Computed values

At the M08-SO level, tetragonal Mg2CdZnTe4 in I-42m, no. 121 (+1% biaxial strain in the (001) plane) shows a computed smallest valence-to-conduction band gap at the same k-point of 3.529 eV.

According to DFT-LDA, tetragonal Ti8Ru3Cu5 in P4mm, no. 99 has a density of states within about 0.4 eV of the Fermi energy of 1.027 states/eV per atom.

At the PET-MAD-S 1.6+D3(BJ) (machine-learned potential) level, Hf2S3Se in C2/m shows a cell volume per atom of 24 Å³/atom.

According to PBEsol+SOC, tetragonal MnAl in P4/mmm, no. 123 (+3% uniaxial strain along [110], other dimensions held) has a net magnetization of 1.2 μB/atom.

At the r²SCAN level, monoclinic Y5Rh2O12 in C2/m, no. 12 (at 16 GPa) shows a maximum first-shell bond length around yttrium of 2.330 angstrom and a volume change of -7.916 %.

According to SevenNet-0+D3(BJ) (machine-learned potential), orthorhombic Zn2AlNSe2 in Cmc21, no. 36 has a frequency of the lowest Γ-point optical mode (negative values denote imaginary frequencies) of 64.69 1/cm.

According to MS2, SnGe in F-43m (remark: doubtful: it includes the strain energy of another functional's geometry) has a formation energy of 0.0 eV/atom.

According to HSE12, orthorhombic NiAg4 in Immm, no. 71 has a cell volume per atom of 16 Å³/atom.